{"compound": "Co-Pd-Ni compound Co4Pd3Ni3", "space_group": "P3m1", "method": "BEEF-vdW", "net magnetic moment μ [μB per atom]": 0.98}
{"compound": "MnRh2Se4", "space_group": "C2/m", "method": "r²SCAN", "net magnetic moment μ [μB per atom]": 0.71}